Calculated properties

[DD-RSH-CAM] Al7BN8 (space group Cm), Nb on Al's site, an ordered alloy, on the 4b site with 4 N neighbours at a mean 1.90 Å (remark: less sure for a partly filled d or f shell): transition level above valence band (+2/+1) = 3.43 eV, transition level below conduction band (+2/+1) = 2.47 eV, transition level above valence band (+1/0) = 3.93 eV, transition level below conduction band (+1/0) = 1.97 eV, transition level above valence band (0/-1) = 4.82 eV, transition level below conduction band (0/-1) = 1.08 eV
[r2SCAN with HSE06 band edges] silicon carbodiimide nitride (Si2CN4) (space group Aea2, #41), interstitial tungsten atom (W(i)) (remark: a lower state may be missing; spin-orbit coupling matters here, and is left out; less sure for a partly filled d or f shell; the host's gap may be too narrow): transition level above valence band (+1/0) = 1.93 eV, transition level below conduction band (+1/0) = 3.85 eV, transition level above valence band (0/-1) = 4.07 eV, transition level below conduction band (0/-1) = 1.71 eV
[HSE06] C-type lanthanum(III) oxide, interstitial silver atom (Ag(i)) (remark: a lower state may be missing; the carriers may be the host's own; less sure for a partly filled d or f shell; r2SCAN misplaces the host's 4f levels; a charge may not be stable; the host's gap may be too narrow; this method missed its lab check): transition level above valence band (+3/+2) = 0.64 eV, transition level below conduction band (+3/+2) = 4.30 eV, transition level above valence band (+2/+1) = 0.71 eV, transition level below conduction band (+2/+1) = 4.24 eV
[rev-vdW-DF2] cross-layer V_S–Se_S complex in freestanding single-layer 2H-MoS2 (remark: such values missed their lab check): transition level above valence band (0/-1) = 1.61 eV, transition level below conduction band (0/-1) = 0.12 eV, transition level relative to the vacuum level (0/-1) = -4.55 eV
[G0W0 from r2SCAN + r2SCAN relaxation energies] Zn7MgSe8 (space group F-43m, #216), interstitial titanium atom (Ti(i)), ordered alloy (remark: a lower state may be missing; less sure for a partly filled d or f shell; a charge may not be stable; an unsure finite-size correction; the host's gap may be too narrow; not converged with the cell's size; not checked against measurements): transition level above valence band (+4/+3) = 0.49 eV
[HISS] monoclinic hafnium dioxide, vacancy-magnesium pair (VO–MgHf), O sublattice position coordinated by 3 Hf atoms, mean separation 2.08 Å, total spin magnetization 0 μB (charge state +2), 1 μB (charge state +1) (remark: one charge is never the lowest (negative U); this method missed its lab check): transition level above valence band (+2/+1) = 1.70 eV, transition level below conduction band (+2/+1) = 4.87 eV
[rev-vdW-DF2] As on Se's site in free-standing monolayer 1T-HfSe2 (remark: a shallow level, mostly set by the cell's size; depends on the cell's size; one charge is never the lowest in HSE06 (negative U); such values missed their lab check): transition level above valence band (0/-1) = 0.21 eV, transition level below conduction band (0/-1) = 0.36 eV, transition level relative to the vacuum level (0/-1) = -5.48 eV
[DD-RSH-CAM] zinc-blende ZnS (space group F-43m, #216), carbon substitutional on zinc (CZn): transition level above valence band (+2/+1) = 1.02 eV, transition level below conduction band (+2/+1) = 3.07 eV, transition level above valence band (+1/-1) = 2.67 eV, transition level below conduction band (+1/-1) = 1.42 eV
[DD-RSH-CAM] Al7ScN8 (space group Cm, #8), interstitial chlorine atom (Cl(i)), ordered alloy (remark: a lower state may be missing; not converged with the cell's size; this method missed its lab check): transition level above valence band (+1/-1) = 3.68 eV, transition level below conduction band (+1/-1) = 2.33 eV
[HSE06] Al3YN4 (space group Cm, #8), strontium substitutional on yttrium (SrY), ordered alloy (remark: the host's gap may be too narrow; not checked against measurements): transition level above valence band (0/-1) = 1.06 eV, transition level below conduction band (0/-1) = 2.67 eV
[DD-RSH-CAM] Al3InAs4 (space group P-43m, #215), germanium substitutional on indium (GeIn), ordered alloy (remark: not converged with the cell's size; a lower state may be missing; a charge may not be stable; this method missed its lab check): transition level above valence band (+1/0) = 1.92 eV, transition level below conduction band (+1/0) = 0.34 eV, transition level above valence band (0/-1) = 2.15 eV, transition level below conduction band (0/-1) = 0.11 eV
[HSE06] alpha-aluminium oxide (space group R-3c, #167), vacancy-calcium pair (VAl–CaAl), ground-state configuration in each charge state (remark: not checked against measurements): transition level above valence band (-2/-3) = 2.42 eV, pressure coefficient of the transition level's height above the valence band (-2/-3) = 11 meV/GPa, pressure coefficient of the transition level's depth below the conduction band (-2/-3) = 40 meV/GPa
[r2SCAN] diamond cubic Si (space group Fd-3m), C on Si's site next to interstitial N, net spin 1 μB at charge 0 and 0 μB at charge -1 (remark: this method missed its lab check): transition level above valence band (0/-1) = 0.72 eV, transition level below conduction band (0/-1) = 0.06 eV
[HISS] sinoite (disilicon dinitride oxide), bismuth substitutional on silicon (BiSi), N↑ − N↓ equivalent to 0 μB at q = -1 and 1 μB at q = -2 (remark: it has rearranged away from the named sites; one charge is never the lowest (negative U); this method missed its lab check): transition level above valence band (-1/-2) = 6.66 eV, transition level below conduction band (-1/-2) = 0.77 eV
[HSE06] zinc-blende gallium monoarsenide, hydrogen-magnesium pair (H(i)–Mg(Ga)), ground-state configuration in each charge state (remark: the pair may not be bound; one charge would lose its carrier to a band): transition level above valence band (0/-2) = 1.31 eV, pressure coefficient of the transition level's height above the valence band (0/-2) = -19 meV/GPa, pressure coefficient of the transition level's depth below the conduction band (0/-2) = 137 meV/GPa
[HISS] rhombohedral LaAlO3 (space group R-3c), vacancy of La, net spin 5 μB at charge +2 and 4 μB at charge +1 (remark: this method missed its lab check): transition level above valence band (+2/+1) = 0.66 eV, transition level below conduction band (+2/+1) = 5.50 eV